crystal; case; theory; remark; result
4H-SiC; Si-site Be (Be_Si), 4H polytype, charge -1, spin 1/2, on the hexagonal site of Si, about Cs symmetry, nucleus: C with 4 Si at 1.89 to 1.90 Å, 2.95 Å from the atom with the most spin, mean of 2 alike; DD-PBE0 on HSE06 geometries; -; "isotropic ¹³C hyperfine coupling constant 11.2 MHz; ¹³C anisotropic hyperfine parameter b (A∥ = a + 2b) 5.68 MHz; net spin within the atom's Voronoi cell 0.050 electrons"
H3PO4 attack on a Ga(OH)2(H2O)-AsH2 cluster representing GaAs with Ga–As bond rupture in aqueous medium; 4 additional explicit water molecules, 1 M etchant, pathway in which the metal first binds the incoming group; ωB97M-V/SMD//B3LYP-D4; "this method missed its lab check; includes the metal's uptake of water; the metal may hold too few waters"; product-complex free energy at 25 °C, referenced to the free reactants -24.7 kJ/mol
monoclinic (P21/c) Hf0.25Zr0.75O2 with Gd on 6.25% of the cation sites and compensating vacancies on 1.56% of the O sites; stress-free, one quasi-random Zr23Hf7Gd2O63 cell; r²SCAN; not checked against measurements; mean optical dielectric constant 4.70
adlayer of EtCp on Al-terminated Ni2Al3(10-11); periodic surface cell of 1.93 square nanometres; optB88-vdW//rev-vdW-DF2; "not checked against measurements; a forced packing, past saturation"; adsorbate formation energy averaged over the layer, 4.7 nm⁻², with chemical potentials set by CH4(g) and H2(g) 6.31 eV